Simulation summary

elpasolite Cs2KAlF6 in Fm-3m was studied in r²SCAN, where its density equals 4.25 g cm⁻³, its energy relative to competing phases equals -34 meV/atom and its cohesive energy equals 4.57 eV/atom.
Cs2SiF6 in Fm-3m was studied in r²SCAN, where its density equals 3.86 g cm⁻³, its energy relative to competing phases equals -87 meV/atom and its cohesive energy equals 4.69 eV/atom.
Within r²SCAN, Cr₃RhN in Pm-3m is found to have a density of 7.48 g cm⁻³, an energy relative to competing phases of 69 meV/atom, a cohesive energy of 4.47 eV/atom and a density of states at the Fermi level of 0.74 per eV per atom.
Au₂TiAl in Fm-3m was studied in r²SCAN, where its density equals 11.81 g cm⁻³, its energy relative to competing phases equals 38 meV/atom, its cohesive energy equals 4.24 eV/atom and its density of states at the Fermi level equals 0.45 per eV per atom.
LuNi₂Al in Fm-3m was studied in GGA-PBEsol, where its density equals 9.18 g cm⁻³ and its density of states at the Fermi level equals 0.58 per eV per atom.
Within r2SCAN+D4, TiNBr in R-3m is found to have a density of 4.83 g cm⁻³ and an energy relative to competing phases of 55 meV/atom.